Simulation summary

We ran LAK on r²SCAN geometries on an In atom (bonded to 6 O; 3.87 Å from the defect) at interstitial H (charge -1; as a hydroxyl; nearest metals Zn at 2.3 Å, Ga at 2.3 Å, In at 2.6 Å, Ga at 2.7 Å and Ga at 3.2 Å) in amorphous InGaZnO4 (a-InGaZnO4) (remark: such values missed their lab check, which had only other elements; a learned potential made the glass; it may ionize in a larger cell; metals trap two of the electrons, and in HSE06 such forms are almost never as stable as charge +1; includes a lasting rearrangement of the glass) and found that its nuclear quadrupole interaction constant C_Q(¹¹⁵In) is 214 MHz. When an In atom (bonded to 6 O; 3.48 Å from the defect) at an O vacancy holding one H (charge -1; as H on metal; the missing O was bonded to 4 In; nearest metals In at 1.8 Å, In at 2.0 Å, In at 2.6 Å, In at 2.8 Å and In at 3.4 Å) in amorphous multicomponent oxide with In, Ga and Zn cations in a mole ratio of 4:1:1 is calculated with HSE06 on r²SCAN geometries (remark: such values missed their lab check, which had only other elements; a learned potential made the glass; it may ionize in a larger cell; metals trap two of the electrons, and in HSE06 such forms are almost never as stable as charge +1), the nuclear quadrupole interaction constant C_Q(¹¹⁵In) is 104 MHz. We ran HSE06 on r²SCAN geometries on an In atom (bonded to 5 O at 2.08 to 2.16 Å) in amorphous In-Ga-Zn oxide (In:Ga:Zn = 1:1:2) (defect-free, quenched sample 3) (remark: such values missed their lab check, which had only other elements; a learned potential made the glass) and found that its nuclear quadrupole interaction constant C_Q(¹¹⁵In) is 113 MHz. When an In atom (bonded to 5 O; 2.69 Å from the defect) at interstitial H (charge +1; as a hydroxyl; nearest metals Zn at 2.4 Å, Ga at 2.5 Å, In at 2.7 Å, Zn at 2.8 Å and Ga at 3.1 Å) in amorphous multicomponent oxide with In, Ga and Zn cations in a mole ratio of 2:1:1 is calculated with HSE06 on r²SCAN geometries (remark: such values missed their lab check, which had only other elements; a learned potential made the glass), the nuclear quadrupole interaction constant C_Q(¹¹⁵In) is -501 MHz. We ran HSE06 on r²SCAN geometries on an In atom (bonded to 5 O; 3.38 Å from the defect) at interstitial H (charge +1; as a hydroxyl; nearest metals Zn at 2.4 Å, In at 2.5 Å, Ga at 2.5 Å, Ga at 2.5 Å and Zn at 2.6 Å) in amorphous multicomponent oxide with In, Ga and Zn cations in a mole ratio of 2:1:2 (remark: such values missed their lab check, which had only other elements; a learned potential made the glass) and found that its nuclear quadrupole interaction constant C_Q(¹¹⁵In) is -246 MHz. When an In atom (bonded to 6 O at 2.08 to 2.48 Å) in amorphous multicomponent oxide with In, Ga and Zn cations in a mole ratio of 3:1:2 (defect-free, melt-quenched sample 2) is calculated with LAK on r²SCAN geometries (remark: such values missed their lab check, which had only other elements; a learned potential made the glass), the nuclear quadrupole interaction constant C_Q(¹¹⁵In) is -181 MHz.